First-principles data

crystal	symmetry	lab value	functional	result
K$_2$BiScTe$_4$	No. 10	-	r2SCAN+rVV10	electron density of states mass 1.8 m_e; effective density of conduction states at 300 K 5.9e+19 per cm³; distance to the next conduction band 0.13 eV; hole mass 1.4 m_e; hole density of states mass 1.8 m_e; effective density of valence states at 300 K 6.3e+19 per cm³
Ag$_2$CdPdCl$_6$	No. 1	-	r2SCAN+rVV10	electron density of states mass 2.5 m_e; effective density of conduction states at 300 K 1e+20 per cm³; distance to the next conduction band 2.57 eV; hole mass 3.9 m_e; hole density of states mass 5.4 m_e; effective density of valence states at 300 K 3.2e+20 per cm³
α-rubidium azide	-	-	r2SCAN	electron density of states mass 1.3 m_e; effective density of conduction states at 300 K 3.8e+19 per cm³; distance to the next conduction band 0.13 eV; hole mass 2.5 m_e; hole density of states mass 3.1 m_e; effective density of valence states at 300 K 1.4e+20 per cm³
C$_{15}$H$_{16}$Cl$_4$S$_2$Sn	No. 15	-	r2SCAN+rVV10	electron density of states mass 1.4 m_e; effective density of conduction states at 300 K 4.2e+19 per cm³; distance to the next conduction band 0.07 eV; hole mass 1.4 m_e; hole density of states mass 2.5 m_e; effective density of valence states at 300 K 9.9e+19 per cm³
SrCuScSe3	P21/m	-	r2SCAN	electron density of states mass 1.2 m_e; effective density of conduction states at 300 K 3.2e+19 per cm³; distance to the next conduction band 0.38 eV; hole mass 0.98 m_e; hole density of states mass 2.0 m_e; effective density of valence states at 300 K 6.8e+19 per cm³
SnCl2·2H2O	P21/c	-	r2SCAN+rVV10	electron density of states mass 2.2 m_e; effective density of conduction states at 300 K 8.3e+19 per cm³; distance to the next conduction band 0.00 eV; hole mass 5.7 m_e; hole density of states mass 12 m_e; effective density of valence states at 300 K 1e+21 per cm³
K$_2$PmTbO$_4$	No. 10	-	r2SCAN	electron density of states mass 0.95 m_e; effective density of conduction states at 300 K 2.3e+19 per cm³; distance to the next conduction band 0.05 eV; hole mass 2.4 m_e; hole density of states mass 4.4 m_e; effective density of valence states at 300 K 2.3e+20 per cm³
AmBrF	P4/nmm	-	r2SCAN	electron density of states mass 0.33 m_e; effective density of conduction states at 300 K 4.7e+18 per cm³; distance to the next conduction band of its spin 0.01 eV; hole mass 37 m_e; hole density of states mass 35 m_e; effective density of valence states at 300 K 5.2e+21 per cm³
MgAgSb	F-43m	-	r2SCAN	electron density of states mass 1.3 m_e; effective density of conduction states at 300 K 3.8e+19 per cm³; distance to the next conduction band 0.43 eV; hole mass 0.28 m_e; hole density of states mass 1.1 m_e; effective density of valence states at 300 K 2.9e+19 per cm³
C13H9CoNO5	Imma	-	r2SCAN+rVV10	electron density of states mass 11 m_e; effective density of conduction states at 300 K 8.6e+20 per cm³; distance to the next conduction band of its spin 0.01 eV; hole mass 11 m_e; hole density of states mass 7.1 m_e; effective density of valence states at 300 K 4.8e+20 per cm³
CoS2O6F2	P-3	-	r2SCAN+U+rVV10	electron density of states mass 9.3 m_e; effective density of conduction states at 300 K 7.2e+20 per cm³; distance to the next conduction band of its spin 0.97 eV; distance to the conduction bottom of the other spin 1.80 eV; hole mass 6.3 m_e; hole density of states mass 10 m_e
Rb$_2$AgAlSb$_2$	No. 72	-	r2SCAN+rVV10	electron density of states mass 0.49 m_e; effective density of conduction states at 300 K 8.5e+18 per cm³; distance to the next conduction band 0.80 eV; hole mass 0.48 m_e; hole density of states mass 0.86 m_e; effective density of valence states at 300 K 2e+19 per cm³
Ba3In2P4	C2/c	-	r2SCAN+rVV10	electron density of states mass 1.6 m_e; effective density of conduction states at 300 K 4.9e+19 per cm³; distance to the next conduction band 0.00 eV; hole mass 0.58 m_e; hole density of states mass 0.70 m_e; effective density of valence states at 300 K 1.5e+19 per cm³
RbSnCl$_2$F	No. 11	-	r2SCAN+rVV10	electron density of states mass 0.82 m_e; effective density of conduction states at 300 K 1.9e+19 per cm³; distance to the next conduction band 0.51 eV; hole mass 1.7 m_e; hole density of states mass 3.7 m_e; effective density of valence states at 300 K 1.8e+20 per cm³
NaTl2InCl6	I4/m	-	r2SCAN+rVV10	electron density of states mass 0.76 m_e; effective density of conduction states at 300 K 1.7e+19 per cm³; distance to the next conduction band 2.28 eV; hole mass 4.2 m_e; hole density of states mass 8.0 m_e; effective density of valence states at 300 K 5.6e+20 per cm³
C$_{12}$H$_{14}$N$_2$NiO$_4$	No. 15	-	r2SCAN+rVV10	electron density of states mass 9.4 m_e; effective density of conduction states at 300 K 7.2e+20 per cm³; distance to the next conduction band of its spin 0.01 eV; hole mass 20 m_e; hole density of states mass 8.9 m_e; effective density of valence states at 300 K 6.7e+20 per cm³
CaLa$_2$IrO$_6$	No. 14	-	r2SCAN	electron density of states mass 6.6 m_e; effective density of conduction states at 300 K 4.2e+20 per cm³; distance to the next conduction band of its spin 0.00 eV; distance to the conduction bottom of the other spin 2.46 eV; hole mass 4.8 m_e; hole density of states mass 7.2 m_e
C$_{12}$H$_{16}$N$_2$O$_4$	No. 14	-	r2SCAN+rVV10	electron density of states mass 12 m_e; effective density of conduction states at 300 K 1e+21 per cm³; distance to the next conduction band 0.00 eV; hole mass 4.3 m_e; hole density of states mass 4.3 m_e; effective density of valence states at 300 K 2.2e+20 per cm³
Cs$_2$CuF$_4$	No. 64	-	r2SCAN	electron density of states mass 18 m_e; effective density of conduction states at 300 K 2e+21 per cm³; distance to the next conduction band of its spin 0.00 eV; distance to the conduction bottom of the other spin 2.70 eV; hole mass 8.0 m_e; hole density of states mass 10 m_e
K$_3$NaCr$_2$Br$_9$	No. 164	-	r2SCAN+U+rVV10	electron density of states mass 0.59 m_e; effective density of conduction states at 300 K 1.1e+19 per cm³; distance to the next conduction band of its spin 0.19 eV; distance to the conduction bottom of the other spin 2.34 eV; hole mass 2.1 m_e; hole density of states mass 3.7 m_e
RbLaTe$_2$O$_8$	No. 15	-	r2SCAN	electron density of states mass 0.65 m_e; effective density of conduction states at 300 K 1.3e+19 per cm³; distance to the next conduction band 0.94 eV; hole mass 6.3 m_e; hole density of states mass 9.7 m_e; effective density of valence states at 300 K 7.6e+20 per cm³
Tl2Bi2SnS6	P-31m	-	r2SCAN+rVV10	electron density of states mass 0.74 m_e; effective density of conduction states at 300 K 1.6e+19 per cm³; distance to the next conduction band 1.45 eV; hole mass 0.42 m_e; hole density of states mass 0.42 m_e; effective density of valence states at 300 K 6.8e+18 per cm³
CsOsTeO$_6$	No. 74	-	r2SCAN	electron density of states mass 1.1 m_e; effective density of conduction states at 300 K 2.9e+19 per cm³; distance to the next conduction band of its spin 0.39 eV; hole mass 4.2 m_e; hole density of states mass 7.6 m_e; effective density of valence states at 300 K 5.3e+20 per cm³
SC16 cuprous chloride	-	CuCl (F-43m): hole mass 2 m_e	r2SCAN	electron density of states mass 0.28 m_e; effective density of conduction states at 300 K 3.7e+18 per cm³; distance to the next conduction band 2.72 eV; hole mass 3.2 m_e; hole density of states mass 7.6 m_e; effective density of valence states at 300 K 5.2e+20 per cm³
BaSrNiWO$_6$	No. 216	-	r2SCAN+U	electron density of states mass 5.1 m_e; effective density of conduction states at 300 K 2.9e+20 per cm³; distance to the next conduction band of its spin 0.12 eV; hole mass 2.5 m_e; hole density of states mass 7.0 m_e; effective density of valence states at 300 K 4.6e+20 per cm³
Rb2LaScSe4	P2/m	-	r2SCAN+rVV10	electron density of states mass 1.2 m_e; effective density of conduction states at 300 K 3.5e+19 per cm³; distance to the next conduction band 0.10 eV; hole mass 0.79 m_e; hole density of states mass 1.1 m_e; effective density of valence states at 300 K 2.7e+19 per cm³
C$_{15}$H$_{10}$BrFO$_3$S	No. 2	-	r2SCAN+rVV10	electron density of states mass 6.1 m_e; effective density of conduction states at 300 K 3.8e+20 per cm³; distance to the next conduction band 0.05 eV; hole mass 4.5 m_e; hole density of states mass 6.4 m_e; effective density of valence states at 300 K 4.1e+20 per cm³
K$_7$O$_2$BrCl$_2$	No. 139	-	r2SCAN+rVV10	electron density of states mass 0.48 m_e; effective density of conduction states at 300 K 8.4e+18 per cm³; distance to the next conduction band 0.84 eV; hole mass 1.8 m_e; hole density of states mass 5.4 m_e; effective density of valence states at 300 K 3.1e+20 per cm³
LiSr2IO6	Fm-3m	-	r2SCAN	electron density of states mass 0.66 m_e; effective density of conduction states at 300 K 1.3e+19 per cm³; distance to the next conduction band 2.88 eV; hole mass 2.2 m_e; hole density of states mass 6.0 m_e; effective density of valence states at 300 K 3.7e+20 per cm³
Co$_3$OF$_5$	No. 2	-	r2SCAN+U	electron density of states mass 8.2 m_e; effective density of conduction states at 300 K 5.9e+20 per cm³; distance to the next conduction band of its spin 0.08 eV; distance to the conduction bottom of the other spin 2.18 eV; hole mass 15 m_e; hole density of states mass 8.9 m_e
Tl$_2$BaSnTe$_4$	No. 121	-	r2SCAN+rVV10	electron density of states mass 1.9 m_e; effective density of conduction states at 300 K 6.8e+19 per cm³; distance to the next conduction band 0.75 eV; hole mass 0.43 m_e; hole density of states mass 0.53 m_e; effective density of valence states at 300 K 9.8e+18 per cm³
BaVAsO6	P312	-	r2SCAN	electron density of states mass 1.6 m_e; effective density of conduction states at 300 K 5e+19 per cm³; distance to the next conduction band 0.92 eV; hole mass 2.5 m_e; hole density of states mass 3.2 m_e; effective density of valence states at 300 K 1.4e+20 per cm³